First-principles data

formula & space group & functional & remark & PbCdBr$_2$I$_2$–SnCdBr$_2$I$_2$ mixing energy (C2/m endmembers as reference) [meV per atom] \\
\hline
triclinic SnPbCd$_2$Br$_4$I$_4$ & P-1 & rev-vdW-DF2 & doubtful: it includes the strain energy of another functional's geometry & 0.089 \\